First-principles data

## In2Ga4AlN7 in Imm2, #44
DFT (PBEsol) results
density: 6.106 g/cm3
average nearest-neighbor distance: 1.985 angstrom
lattice parameter a: 3.257 angstrom
unit cell dimension b: 3.258 angstrom
unit-cell edge length c: 32.47 angstrom
mean distance between the nitrogen site and the 4 closest atoms: 2.002 angstrom

## Sc2Ge2S5 in P-3m1, #164
GLLB-SC results
CBM effective mass: 0.41 m_e

## NbTaC2 in P4/mmm
DFT (PBE) results
density of states within about 0.2 eV of the Fermi energy: 0.345 states/eV per atom
average vF: 8.487 10⁵ m/s
G_Hill: 231.9 GPa
E_VRH: 558.8 GPa
elastic constant C11: 606.7 GPa
elastic constant C12: 230.7 GPa

## Mo2IrCo in P3m1, #156, under biaxial strain of -0.5% in the (0001) plane
DFT (PBEsol) results
density of states within about 0.2 eV of the Fermi energy: 0.946 states/eV per atom
average vF: 3.586 10⁵ m/s
spin polarization near the Fermi level: -19.83 %
highest spin moment of any atom: 0.711 μB
E(ε) − E(0): 1.342 meV/atom
mean biaxial stress (tension positive): -2.962 GPa